Computed values

- As2 Ca1 Cu2 Sr1 (space group #164), (11-20) face, t$_{film}$ = 4.2 Å: HSE06 surface energy σ 0.90 J m-2
- Al1 Fe1 La2 O6 (space group #87), (100) face, t$_{film}$ = 5.4 Å: HSE06 (remark: not the ground state) surface energy σ 0.99 J m-2
- Mg2 S1 Te1 (space group #160), (11-20) face, t$_{film}$ = 6.4 Å: HSE06 surface energy σ 0.39 J m-2
- Bi1 S6 Sc3 (space group #11), (010) face, t$_{film}$ = 5.6 Å: PET-MAD-S 1.6 (machine-learned potential) surface energy σ 0.79 J m-2
- Co1 Ni5 (space group #123), (101) face, t$_{film}$ = 7.1 Å: r²SCAN surface energy σ 2.49 J m-2
- Ca5 S6 Sr1 (space group #12), (010) face, t$_{film}$ = 6.0 Å: HSE06 surface energy σ 1.07 J m-2
- Ba1 Cu1 Pd1 Sb2 (space group #129), (100) face, t$_{film}$ = 7.0 Å: GGA-PBEsol surface energy σ 0.81 J m-2
- As4 La5 P1 (space group #71), (100) face, t$_{film}$ = 6.5 Å: PET-OMat-S (machine-learned potential) surface energy σ 1.14 J m-2
- HfCu2In (space group Fm-3m), (110) surface, 8.9 Å film: PET-OMAD-S (machine-learned potential) surface energy σ 1.43 J m-2
- Au3 Cu2 Ge1 (space group #123), (110) face, t$_{film}$ = 4.4 Å: r2SCAN+SOC (remark: doubtful: it includes the strain energy of another functional's geometry) surface energy σ 0.97 J m-2
- Pb3 S4 Se1 Sn2 (space group #107), (100) face, t$_{film}$ = 8.3 Å: optB88-vdW (remark: doubtful: it includes the strain energy of another functional's geometry) surface energy σ 0.37 J m-2
- Ag3 Cu1 In1 (space group #62), (100) face, t$_{film}$ = 13.9 Å: r2SCAN+D3(BJ)-ATM (remark: doubtful: it includes the strain energy of another functional's geometry) surface energy σ 1.33 J m-2
- Al1 Ge2 La1 (space group #63), (001) face, t$_{film}$ = 9.4 Å: r²SCAN surface energy σ 0.49 J m-2
- NaFeGe$_2$O$_6$ pyroxene, (001) face, t$_{film}$ = 10.5 Å: PBEsol+U (remark: not the ground state; doubtful: it includes the strain energy of another functional's geometry) surface energy σ 1.12 J m-2
- Cd2 Cs2 O1 Se2 (space group #12), (010) face, t$_{film}$ = 8.7 Å: GGA-PBEsol surface energy σ 0.39 J m-2
- Br6 Ca2 Pb1 (space group #162), (10-10) face, t$_{film}$ = 6.3 Å: PET-OMat-S+D3(BJ) (machine-learned potential) surface energy σ 0.44 J m-2